Calculated properties

According to PBEsol, La₂AsBi (Imma, No. 74) has a calculated band gap of 0.00 eV.